* Zn on Al's site near the interface of amorphous Al2O3 on amorphous InGaZnO4, 5.0 Å into the amorphous Al2O3 from interface 1, at a site bonded to 5 O: r²SCAN (remark: one site in one model; shallow levels aren't counted) stable charge with the Fermi level at the VBM of amorphous InGaZnO4 0.00 e, stable charge with the Fermi level at the CBM of amorphous InGaZnO4 -1 e